DFT results

- Zr3Ni7As4 (C2/m): DFT (r2SCAN) ρ × λ (worst axis) 38.2 ×10⁻¹⁶ Ω m²
- In4GeSe4 (Pa-3): r2SCAN+rVV10 conduction-band effective mass 0.13 m0
- InPd6Sr12 (Im-3): DFT (r2SCAN) number of electrons per f.u. not assigned to any atom 1.09
- In3Pd12Zr (P4/mmm): DFT (r2SCAN) indium 5p occupation number per atom 1.9, barycentre of the filled part of the In 5p band referenced to the Fermi energy -3.60 eV